DFT results

According to DFT-r2SCAN, rhombohedral LiPb2RbTe3 (R3m, rhombohedral) has a density of 5.99 g/cm³, an energy above competing phases of 21 meV/atom and a cohesive energy of 2.92 eV/atom.
At the DFT-r2SCAN level, KInSbH (P3m1) shows a density of 4.09 g/cm³, an energy above competing phases of -15 meV/atom and a cohesive energy of 2.44 eV/atom.
At the DFT-r2SCAN level, rhombohedral CuSb2Te4Tl (R3m, rhombohedral) shows a density of 6.74 g/cm³, an energy above competing phases of 24 meV/atom and a cohesive energy of 2.67 eV/atom.
Experimentally, In2S3 (I41/amd) has a density of 4.63 g/cm³ (β, 300 K) and a cohesive energy of 3.45 eV per atom (heats of formation). At the r2SCAN+rVV10 level, tetragonal In2S3 shows a density of 4.57 g/cm³, an energy above competing phases of -35 meV/atom and a cohesive energy of 3.68 eV/atom.